DFT results

With PBEsol, we obtain for Ba2 N1(10$\bar{1}$1) surface (#166) (13.4 Å slab) an electron work function of 2.1 eV.
With r2SCAN, we obtain for a (001) surface slab of Dy1 Ge1 Ti1 (thickness ~8 Å, Er replacing the outermost Dy atoms) (remark: doubtful) an electron work function of 2.7 eV.